- Mn9Nb2Zr (space group R-3m): r2SCAN meta-GGA mean Bader atomic volume of zirconium 15.5 Å3, mean Bader atomic volume of niobium 16.8 Å3, mean Bader atomic volume of manganese 14.5 Å3
- HgKSbS3 (space group C2/c): r2SCAN+rVV10 energy above the hull (EAH) 1 meV/atom, cohesive energy (E_coh) 2.94 eV atom⁻¹, volumetric mass density 4.80 g/cc, formation energy per atom including spin-orbit coupling -0.657 eV atom⁻¹